## beta-Si3N4 (P63/m), Rh on Si's site, net spin 0 μB at charge +1 and 1 μB at charge 0
HSE06 + one-dimensional multiphonon theory results
remark: depends on where the coupling is taken; such values missed their lab check badly, and real capture can be far faster
direct multiphonon capture cross-section at 300 K (hole capture at charge 0): 5.2e-16 cm²
direct multiphonon capture cross-section at 150 K (hole capture at charge 0): 6.2e-16 cm²
direct multiphonon capture cross-section at 450 K (hole capture at charge 0): 5.3e-16 cm²
direct multiphonon capture coefficient at 300 K (hole capture at charge 0): 6.1e-09 cm³/s
activation energy of the capture cross-section near 300 K (hole capture at charge 0): 0.00 eV

## monoclinic HfO2 (P21/c), Cu on Hf's site, net spin 2 μB at charge +1 and 1 μB at charge 0
HISS + one-dimensional multiphonon theory with HSE06 coupling results
remark: the same atoms are lower as another defect; the spin is unsure; the host also self-traps holes; near or past the s-wave limit, so it only shows fast capture; such values missed their lab check badly, and real capture can be far faster
direct multiphonon capture cross-section at 300 K (hole capture at charge 0): 2e-14 cm²